Computed values

[r²SCAN] Ta (P4_2/mnm), S diffusing interstitially, top saddle of the [001] path, S neighbours: 6 Ta, Ta relaxed off ideal sites: vibrational energy ħω of S in the fixed host (lower of two modes across the path) = 41 meV, vibrational energy ħω of S in the fixed host (higher of two modes across the path) = 70 meV